Simulation summary

(303̄2) Ru surface in P6₃/mmc, no. 194, vicinal, unreconstructed, terrace plane: (101̄1), terrace termination: short d_12, edge termination: 2nd lowest PBEsol energy, min. CN: 6 (Ru) / RPBE on rescaled PBEsol geometries (remark: not checked against measurements) / surface energy 2.93 J/m²
molybdenum silicide (Mo₃Si) in Pm3̄n, no. 223, (110) facet, outer planes as cut: Mo2/Mo2/Si2/Mo2 at depths of 0.0/0.9/1.7/2.6 Å / optB88-vdW//rev-vdW-DF2 (remark: not checked against measurements) / surface energy (at mid-range chemical potentials) 3.35 J/m²
a free-standing (110) film of 8 cation layers cut from polar orthorhombic (Pca21) ZrO2, polar axis c, with 1 NH3 taken up on each face per 37 Å² cell / r2SCAN on r2SCAN+rVV10 geometries (remark: not checked against measurements) / surface energy (mean of both faces, relative to the crystal and free NH3 at 0 K) 1.06 J/m² / energy relative to the bulk monoclinic (P21/c) phase and free NH3 at 0 K 356.0 meV per cation / energy of the crystal that it was cut from relative to the bulk monoclinic (P21/c) phase 50.0 meV per cation / energy change from the bare film (per NH3 taken up, negative if favorable) -1.388 eV
a free-standing (110) film of 8 cation layers cut from polar orthorhombic (Pca21) Hf0.5Zr0.5O2, polar axis c, Hf and Zr in alternate planes, with 1 × (O replaced by 2 F) on each face per 37 Å² cell / HSE06 on r2SCAN+rVV10 geometries (remark: not checked against measurements) / surface energy (mean of both faces, relative to the crystal and free HF and H2O at 0 K) 0.25 J/m² / energy relative to the bulk monoclinic (P21/c) phase and free HF and H2O at 0 K 140.1 meV per cation / energy of the crystal that it was cut from relative to the bulk monoclinic (P21/c) phase 67.1 meV per cation / energy change from the bare film (per O replaced by 2 F, taking up HF and giving off H2O, negative if favorable) -3.068 eV / magnitude of the difference between its faces' vacuum levels 0.01 eV / change in ionisation energy from the bare film (from the bulk band edge, mean of both faces) 2.29 eV
nickel silicide (Ni₂Si) in Pnma, no. 62, (101) facet, outer planes as cut: Ni/Si/Ni/Ni at depths of 0.0/0.3/0.5/0.6 Å, axes: 5.0 × 3.7 × 7.0 Å / r2SCAN+rVV10//rev-vdW-DF2 (remark: not checked against measurements) / surface energy 2.40 J/m²
niobium silicide (NbSi₂) in P6₄22, no. 181, (101̄1) facet, outer planes as cut: Si/Si/Si/Si at depths of 0.0/0.6/0.7/1.3 Å / RPBE//rev-vdW-DF2 (remark: not checked against measurements) / surface energy (at mid-range chemical potentials) 1.90 J/m²
HfSi in Pnma, (210) surface, outer planes as cut: Si2/Hf2/Hf2/Si2 at depths of 0.0/0.2/0.7/0.8 Å, axes: 6.9 × 3.8 × 5.2 Å / r2SCAN+rVV10//rev-vdW-DF2 (remark: not checked against measurements) / surface energy 1.85 J/m²
W in Im3̄m, no. 229, (6 5 -1) surface, non-reconstructed, misoriented from the (110) plane / RPBE on rescaled PBEsol geometries (remark: not checked against measurements) / surface energy 3.26 J/m²
freestanding (011)-oriented monoclinic HfO₂ (P21/c) thin film with a thickness of 8 cation layers, pristine surface / r2SCAN on r2SCAN+rVV10 geometries (remark: not checked against measurements) / surface energy (mean of both faces) 1.75 J/m² / energy relative to the bulk monoclinic (P21/c) phase 509.5 meV per cation / magnitude of the difference between its faces' vacuum levels 0.00 eV
tungsten silicide (WSi₂), (3 3 -2) surface, C11b structure, unreconstructed, vicinal to (110), second lowest-energy edge termination in PBEsol at midway chemical potentials, whose least coordinated atom is Si with 5 neighbours, stoichiometric / LDA on rescaled PBEsol geometries (remark: not checked against measurements) / surface energy 2.75 J/m²
6-cation-layer free-standing (100) slab of C2/m θ-Al₂O₃, indexing cell: 11.8 × 2.9 × 5.6 Å, adsorbates: none / r2SCAN on r2SCAN+rVV10 geometries (remark: not checked against measurements) / surface energy (mean of both faces) 0.80 J/m² / energy relative to the bulk α (corundum, R-3c) phase 189.6 meV per cation / energy of the crystal that it was cut from relative to the bulk α (corundum, R-3c) phase 54.6 meV per cation / magnitude of the difference between its faces' vacuum levels 0.00 eV
free-standing (11-20) film of 3 cation layers cut from hexagonal (P-3m1) La2O3, indexing cell: 3.9 × 3.9 × 6.1 Å, adsorbates: none / HSE06 on r2SCAN+rVV10 geometries (remark: not checked against measurements) / surface energy (mean of both faces) 1.02 J/m² / energy relative to the bulk hexagonal (P-3m1) phase 880.9 meV per cation / magnitude of the difference between its faces' vacuum levels 0.01 eV
a free-standing (001) film of 6 cation layers cut from anatase (I41/amd) TiO2, 2×2 cell, with 3 H2O taken up on each face per 57 Å² cell / one-shot HSE06 on r2SCAN+rVV10 orbitals and geometries (remark: the same calculation in r2SCAN+rVV10 missed its lab check) / surface energy (mean of both faces, relative to the crystal and free H2O at 0 K) 0.22 J/m² / energy change from the bare film (per H2O taken up, negative if favorable) -1.030 eV
palladium silicide (Pd₂Si) in P6̄2m, no. 189, (202̄1) facet, outer planes as cut: Si/Pd/Pd/Pd at depths of 0.0/0.1/0.7/1.4 Å / optB88-vdW//rev-vdW-DF2 (remark: not checked against measurements; the surface reconstructs far from this termination) / surface energy (at mid-range chemical potentials) 1.65 J/m²
nickel silicide (NiSi) in Pnma, no. 62, (011) facet, outer planes as cut: Ni2/Si2/Si2/Ni2 at depths of 0.0/0.8/1.7/2.5 Å, axes: 5.2 × 3.4 × 5.6 Å / RPBE//rev-vdW-DF2 (remark: not checked against measurements) / surface energy 2.12 J/m²
iridium silicide (IrSi) in Pnma, no. 62, (102) facet, outer planes as cut: Si/Ir/Ir/Si at depths of 0.0/0.6/1.1/1.7 Å, axes: 5.6 × 3.3 × 6.3 Å / r2SCAN+rVV10//rev-vdW-DF2 (remark: not checked against measurements) / surface energy 3.21 J/m²